Computed values

According to DFT (PBEsol), 2H-YCuO2 [P63/mmc] (+0.8% uniaxial strain along [0001]) has a volume per atom of 15.1 A^3/atom.

According to DFT (PBEsol), Ba2LuPO6 [Fm-3m] has a volume per atom of 12.4 A^3/atom.